Formula	Case	Functional	Remark	Absolute energy difference between the two domains [eV]
(Fe_Ti–V_O) defect associate at the 180° domain wall lying in the (110) plane of tetragonal PbTiO3	a and b fixed to SrTiO3, charge state +1, defect sites at (0.5, 0.5, 0.5) and (0.5, 0.5, 0) in the non-polar parent cell, 91 Å² of wall per defect	LDA on r²SCAN+rVV10 geometries	not checked against measurements; uncorrected for its images' field, which can attract the wall	0.287
La-doped 180° (010) domain wall (La on the Hf site) in the polar orthorhombic Pca2_1 phase of HfO2	tetragonal pattern kept, polar layers in register, -2% biaxial strain across the polar axis, charge -1, defect at (0, 0, 0) of the non-polar parent cell, one defect per 52 Å² of wall	PBEsol on r²SCAN+rVV10 geometries	not checked against measurements; uncorrected for its images' field, which can attract the wall	0.000